DFT results

Formula & Symmetry & Functional & Modulus of the hafnium nuclear quadrupole coupling e²Qq/h [MHz] & Hf NQR frequency ν$_{NQR}$ (highest line) [MHz] & V$_{zz}$(Si) [×10²¹ V/m²] & Quadrupole asymmetry parameter for silicon \\
\hline
Co$_2$HfSi & #63 & r²SCAN & 745 & 149 & 2.50 & 0.07 \\